Calculated properties

Task: estimate the r²SCAN result for orthorhombic B₂CoMo₂(011) surface (Immm, orthorhombic) (top layer MoB, then Co).
Answer: direction-averaged surface stress (tensile positive) 1.0 N/m